According to r2SCAN, O_i near the SiO2/Si0.75Ge0.25(001) interface, Si0.75Ge0.25 strained to Si (0.8 Å into the Si0.75Ge0.25 from interface 2, bonded to 2 Si at charge 0, bonded to 2 Si at charge -2) (remark: one site in one model; one charge is only metastable; its rebonding leaves an atom further out short of a bond; the same calculation in HSE06 missed its lab check) has a transition level above valence band of Si0.75Ge0.25 (0/-1) of 4.13 eV and a transition level above valence band of Si0.75Ge0.25 (0/-2) of 2.10 eV.